Simulation summary

At the DFT (r2SCAN) level, the complex formed by nitrogen at a substitutional site and gallium at a substitutional site (NGe–GaGe) in diamond-cubic germanium (at the measured lattice, charge 0, atom: Ga with 1 N at 2.18 Å and 3 Ge at 2.48 to 2.49 Å, part of the defect) shows a Ga Bader charge q (ground state) of 0.61 e. At the r2SCAN+rVV10 level, Ga adatom on porous free-standing graphene lacking one six-atom ring, the 6 dangling-bond edge atoms each capped by one F (at its final position after adsorption) shows a Bader charge of Ga of 0.67 e, a Hirshfeld atomic spin moment, Ga of 0.10 μB, a total magnetization of 1 μB and a shortest gallium–carbon distance of 2.26 Å. According to DFT (r2SCAN), the complex formed by oxygen replacing nitrogen and lithium replacing gallium (ON–LiGa) in wurtzite gallium(III) nitride (charge -1, atom: Ga with 3 N at 1.92 to 1.93 Å and 1 O at 1.95 Å, 2.0 Å from the defect) has a Ga Bader charge q (ground state) of 1.66 e and a Bader charge difference Δq of Ga (defective minus pristine crystal) of 0.05 e. At the DFT (r2SCAN) level, Ga on Ru's site in RuTi in Pm-3m shows a Bader charge on Ga of -0.72 e, a magnetic moment on the Ga atom of 0 μB, a relaxation volume ΔV_rel of 1.9 Å^3, a closest Ga-Ti contact of 2.69 Å and a closest Ga-Ru contact of 3.04 Å.